subsurface interstitial O under the ferromagnetic Ni(100) surface, 1.8 O atoms/nm², most stable site 2.15 to 4.3 Å deep by rev-vdW-DF2 -> O vib. freq. (fixed host, min. of 3 modes) 390 1/cm, O vib. freq. (fixed host, 2nd highest of 3 modes) 474 1/cm, O local vibrational mode (LVM) frequency, highest of three, host frozen 477 1/cm